Q: What does DFT-r2SCAN give for Cu1 F6 Gd1 in R$\bar{3}$m?
A: The net spin moment is 1.12 μB/atom.

Task: estimate the DFT-HSE06 result for ordered Cd$_{0.5}$Zn$_{0.5}$Te in Aem2.
Answer: theoretical band gap 1.77 eV

Task: estimate the mBEEF result for Ge1 In1 Te2 in P4/mmm.
Answer: DOS within ~0.2 eV of E$_F$ 0.481 states/eV per atom and average electron speed at the Fermi level 5.700 10⁵ m/s

Q: What does DFT-PBEsol give for HfWTi2Si4 in Pmm2?
A: The elastic Debye temperature θ$_D$ is 412.8 K.

Q: What does DFT-r2SCAN give for ordered In$_{0.625}$Ga$_{0.375}$P in C2/m?
A: The crystal density is 5.557 g/cm³, the nearest-neighbor distance averaged over all atoms is 2.604 Å, the a-axis length is 13.12 Å, the length of lattice vector b is 7.595 Å, the lattice constant c is 6.548 Å and the β (conventional cell) is 109.3 degrees.

Q: What does optB88-vdW give for VMo3 in Fm-3m (at 5 GPa)?
A: The K$_0$ is 265 GPa.

Q: What does DFT-PBEsol give for Tl2CuMnCl6 in C2/m (spins up-up-down) (remark: doubtful)?
A: The energy relative to the solution from a ferromagnetic initial guess is 69.15 meV per Mn atom.

Task: estimate the HSE06+D3(BJ) result for C$_{16}$H$_{11}$IO in P1 (under an applied pressure of 1 GPa).
Answer: electron effective mass m* 2.34 m₀

Task: estimate the BEEF-vdW result for B2 Co4 Nb1 in Cmmm (FM ordering) (remark: doubtful: it includes the strain energy of another functional's geometry).
Answer: enthalpy of formation -0.28 eV atom⁻¹

Q: What does DFT-r2SCAN give for Ge3 Ir2 Ni2 Si1 in Pm?
A: The theoretical band gap is 0.00 eV.

Task: estimate the rSCAN result for Cu1 Ga1 Hg2 S4 in Ama2 (remark: doubtful: it includes the strain energy of another functional's geometry).
Answer: energy relative to the ordered I$\bar{4}$ structure 16.16 meV per atom

Task: estimate the DFT-r2SCAN result for bcc Na.
Answer: DOS within ~0.2 eV of E$_F$ 0.438 states/eV per atom and average electron speed at the Fermi level 11.32 10⁵ m/s